According to GGA-PBEsol, BiInTe3 in P21/m has a mean atomic volume of 34 Å^3/atom.
According to r²SCAN, WNi3Zn2 in P4/mmm has a mean atomic volume of 12 Å^3/atom.
According to HISS, TaSi5Mo2Ru4 in I4/mmm has a mean atomic volume of 13 Å^3/atom.
At the LDA level, V4W in R-3m shows a mean atomic volume of 13 Å^3/atom.
At the SevenNet-0 (machine-learned potential) level, Zn2SnO4 in I-42d shows a mean atomic volume of 14 Å^3/atom.
At the GGA-PBEsol level, YFCl2 in C2/c shows a mean atomic volume of 20 Å^3/atom.
According to HSE, Cu3VS3Se in R3m (+1.5% uniaxial strain along [11-20]) has a mean atomic volume of 21 Å^3/atom.
At the HSE12 level, YHgGa2Al in F222 shows a mean atomic volume of 20 Å^3/atom.